DFT results

Task: estimate the r2SCAN result for C3 Ge2 Sn3 (Pm, No. 6) (+0.75% uniaxial strain along [100]).
Answer: DOS near EF (about ±0.2 eV) 0.045 states/eV per atom, ΔE vs. the undeformed cell 0.413 meV per atom and uniaxial stress (tension positive) 1.022 GPa

Task: estimate the LDA result for hexagonal ZrO (P-62m) (+0.5% biaxial strain in the (0001) plane).
Answer: DOS near EF (about ±0.2 eV) 0.066 states/eV per atom